DFT results

When interstitial O near the interface of SiO2 on Si3N4 (0.5 Å into the amorphous SiO2 from interface 2, bonded to 2 Si at charge +2, bonded to 2 Si at charge -2) is calculated with HSE06 hybrid DFT (remark: one site in one model; includes a wider rearrangement of the stack; its depth differs with its charge; this method missed its lab check), the 0/-2 CTL referenced to the VBM of amorphous Si3N4 is 1.56 eV, the trap level (0/-2) below E_C of a-Si3N4 is 2.88 eV, the 0/-2 CTL referenced to the VBM of amorphous SiO2 is 3.89 eV and the trap level (0/-2) below E_C of a-SiO2 is 3.58 eV.